Calculated properties

Al2O3 (R-3c), cleavage through a sheet of interstitial H in the (01-12) plane, corundum-type structure, 8.2 H per nm² or 2 per primitive cell of the plane, neutral cell, cut between atomic planes 1.35 Å apart, with O outermost on both sides | r²SCAN (remark: not checked against measurements; may depend on the slab's thickness) | change in the relaxed work of separation per H atom (its segregation energy from the crystal to the new surface, negative if it embrittles): -1.72 eV | relative change in the relaxed work of separation (from the pure crystal's): -57.5 % | relaxed work of separation (both faces together): 1.673 J/m²